{"formula": "CH2CO* → CH2C* + O* on Mo(321)", "xc": "optB88-vdW//rev-vdW-DF2", "remark": "not checked against measurements", "reaction energy with each species adsorbed separately [eV]": -1.63}
{"formula": "elementary step NbF* + H* → Nb* + HF* on NbSi2(10-12) with Si termination", "xc": "optB88-vdW//rev-vdW-DF2", "remark": "this method puts whole depositions too far uphill; the surface itself rearranges", "reaction energy with each species adsorbed separately [eV]": 2.38}
{"formula": "Ti(CH3)* dissociation to Ti(CH2)* + H* on the TiN(100) surface exposing both N and Ti", "xc": "optB88-vdW//rev-vdW-DF2", "remark": "this method puts whole depositions too far uphill", "reaction energy with each species adsorbed separately [eV]": 0.76}
{"formula": "F-terminated Si(100)-(2×1), one F per dimer atom", "case": "etch step (*Si)2GeF2 → the surface without it + GeF2(g) (GeF2 leaving; once the site has reacted with 1 F2; Ge in place of the reacting Si atom), lateral cell area of 1.18 nm²", "xc": "HSE06-D3(BJ)//r2SCAN+rVV10", "remark": "r2SCAN+rVV10 missed its lab check on desorption", "reaction energy including product desorption [eV]": 2.41, "energy change on desorption of the gaseous product [eV]": 0.58}
{"formula": "hydroxylated m-ZrO2(-111) with 4.5 × 10¹⁴ bridging OH/cm²", "case": "reaction O-[C5H13O2Si]* + Hf(NMe2)4 → O-Hf(NMe2)3* + [C5H13O2Si]NMe2* (Hf(NMe2)4 = tetrakis(dimethylamido)hafnium) at a full inhibitor layer of trimethoxy(propyl)silane (bound by Si(nPr)(OMe)3 + H* → SiC5H13O2* + CH4O; 2.3 per nm²), less one molecule per cell,, lateral cell area: 1.33 nm²", "xc": "rev-vdW-DF2//r2SCAN+rVV10", "remark": "not checked against measurements", "adsorbed-product state energy with respect to the isolated reactants [eV]": 0.24}
{"formula": "InP(100)-(2×2), ending in P dimers with one H each", "case": "etch step *In + *PH2 + HF(g) → *In-F + PH3(g) (HF turning PH2 into PH3; once the site has reacted with 1 HF), lateral cell area of 1.39 nm²", "xc": "rev-vdW-DF2//r2SCAN+rVV10", "remark": "not checked against measurements; other bonds change too", "lowest reaction energy found among the sites, separated reactants to separated products [eV]": 1.30}
{"formula": "CH3C(N)NCH2O* → CH3C(N)NCHO* + H* on Cu(111)", "xc": "RPBE//rev-vdW-DF2", "remark": "not checked against measurements", "reaction energy with each species adsorbed separately [eV]": -0.52}
{"formula": "CHCC(C)CC(ads) → CCCC(ads) + CHC(ads) on Ru(10-11)", "xc": "r2SCAN+rVV10//rev-vdW-DF2", "remark": "not checked against measurements", "reaction energy with each species adsorbed separately [eV]": -0.46}
{"formula": "amorphous Si3N4 film surface with NH2 and NH site densities of 4.3 and 4.3 nm⁻², respectively", "case": "reaction N-H* + HfCl4 → N-HfCl3* + HCl at a full inhibitor layer of butanoic acid (bound by nPrCOOH + NH2* → C4H7O2* + NH3; 4.3 per nm²), lateral cell area: 1.16 nm²", "xc": "rev-vdW-DF2//r2SCAN+rVV10", "remark": "not checked against measurements; its edge-sharing tetrahedra may be unusually reactive; one patch of a glass that a learned potential made; the slab has a lower form", "reaction energy from the separated reactants to the separated products [eV]": 0.08}
{"formula": "the reaction BBr3* → BBr2* + Br* on W(110)", "xc": "rev-vdW-DF2", "remark": "not checked against measurements", "reaction energy with each species adsorbed separately [eV]": -2.84}
{"formula": "amorphous SiO2 with 4.1 OH per 100 Å² of surface", "case": "reaction O-H* + SiMe3(NEt2) → O-SiMe3* + HNEt2 (SiMe3(NEt2) = (diethylamino)trimethylsilane), lateral cell area: 1.45 nm²", "xc": "rev-vdW-DF2//r2SCAN+rVV10", "remark": "not checked against measurements; one patch of a glass that a learned potential made; the reference surface relaxed to a lower form; the slab has a lower form", "adsorbed-product state energy with respect to the isolated reactants [eV]": -1.46, "reaction energy from the separated reactants to the separated products [eV]": -0.95, "gaseous product desorption energy [eV]": 0.51}
{"formula": "the reaction SiCl3* → SiCl2* + Cl* on Si-terminated C49-TiSi2(021) (axes a < c < b)", "xc": "RPBE//rev-vdW-DF2", "remark": "not checked against measurements", "reaction energy with each species adsorbed separately [eV]": -0.47}
{"formula": "Ta(CH3)3Cl(ads) → Ta(CH3)2Cl(ads) + CH3(ads) on Al3Ta(110) with Al termination", "xc": "RPBE//rev-vdW-DF2", "remark": "this method puts whole depositions too far uphill", "reaction energy with each species adsorbed separately [eV]": -0.01}
{"formula": "the reaction SiHI* → SiH* + I* on Si-terminated PtSi(011) (axes b < a < c)", "xc": "r2SCAN+rVV10//rev-vdW-DF2", "remark": "not checked against measurements", "reaction energy with each species adsorbed separately [eV]": -0.54}
{"formula": "p(2×2) asymmetric-dimer structure of clean Si0.5Ge0.5(100)", "case": "reaction SiCl4 → SiCl3* + Cl*, lateral cell area: 1.22 nm²", "xc": "optB88-vdW//r2SCAN+rVV10", "remark": "not checked against measurements; one random arrangement of the alloy", "adsorbed-product state energy with respect to the isolated reactants [eV]": -1.91}
{"formula": "Si46N32C26H28 model of a-SiCN:H at 21 at% H", "case": "reaction Si-C + NH3 → Si-NH2 + H-C of one molecule with one Si-C bond, one typical bond, r(Si–C) = 1.91 Å, CN(attacked Si) = 2 N + 2 C, CN(leaving C) = 4 Si, θ at C = 98°, 118°, 137° relative to the bond", "xc": "rev-vdW-DF2 on r2SCAN+rVV10 geometries", "remark": "the same calculation in r2SCAN+rVV10 missed its lab check on reaction energies; the glass is a bond-switching model; other bonds change too; this glass's gap and easiest reactions may be those of defects", "ΔEr with respect to the isolated gas molecule and the empty glass host (exothermic if < 0) [eV]": 0.89}
{"formula": "the reaction MoO2(NH)Br2* → MoO2(HBr)NBr* on Mo/N-terminated β-Mo2N(001)", "xc": "rev-vdW-DF2", "remark": "this method puts whole depositions too far uphill", "reaction energy with each species adsorbed separately [eV]": 1.40}
{"formula": "O* + NH* → N* + OH* on Ni(111)", "xc": "RPBE//rev-vdW-DF2", "remark": "not checked against measurements", "reaction energy with each species adsorbed separately [eV]": 0.53}
{"formula": "CH3CH(CH3)NCHCHNC(CH)CH3* dissociation to CH3CH(CH3)NCCHNC(CH)CH3* + H* on the CoAl(110) surface exposing both Al and Co", "xc": "optB88-vdW//rev-vdW-DF2", "remark": "not checked against measurements; the program warned about an electronic state", "reaction energy with each species adsorbed separately [eV]": -0.42}
{"formula": "reaction Al(C2H5)2(Cp)* → Al(C2H5)(Cp)* + C2H5* on Al-terminated Al3Ti(110)", "xc": "optB88-vdW//rev-vdW-DF2", "remark": "this method puts whole depositions too far uphill", "reaction energy with each species adsorbed separately [eV]": -0.35}
{"formula": "reaction Rh(acac)* → Rh* + acac* on Rh(211)", "case": "acac: acetylacetonate", "xc": "RPBE//rev-vdW-DF2", "remark": "this method puts whole depositions too far uphill", "reaction energy with each species adsorbed separately [eV]": -0.06}
{"formula": "vitreous MgAl2O4", "case": "reaction Mg-O + H2O → Mg-OH + H-O of one molecule with one Mg-O bond, at one 2.14 Å bond picked for a low product, with the attacked Mg bonded to 5 O, and the leaving O to 2 Al and 2 Mg at angles of 106°, 116° and 130° to the bond", "xc": "PBE0-D3(BJ) on r2SCAN+rVV10 geometries", "remark": "the same calculation in r2SCAN+rVV10 missed its lab check on reaction energies; a learned potential made the glass; other bonds change too; the search is unsure in glasses with a metal; includes a lasting rearrangement of the glass", "ΔEr with respect to the isolated gas molecule and the empty glass host (exothermic if < 0) [eV]": -0.87}
{"formula": "native copper oxide modeled as Cu2O(100) with 5.6 bridging OH nm⁻²", "case": "reaction [C5H7O2]* + Ru(tmm)(CO)3 → [C5H7O2]Ru(tmm)(CO)2* + CO (Ru(tmm)(CO)3 = tricarbonyl(trimethylenemethane)ruthenium) at a full inhibitor layer of acetylacetone (enol) (bound by Hacac + OH* → C5H7O2* + H2O; 2.8 per nm²), less one molecule per cell,, lateral cell area: 1.43 nm²", "xc": "r2SCAN+rVV10", "remark": "not checked against measurements; the separated products may be too high", "reaction energy from the separated reactants to the separated products [eV]": 1.05}
{"formula": "CH2NH2* dissociation to CH2* + NH2* on Si-terminated MoSi2(112) (tetragonal phase)", "xc": "optB88-vdW//rev-vdW-DF2", "remark": "not checked against measurements", "reaction energy with each species adsorbed separately [eV]": -0.81}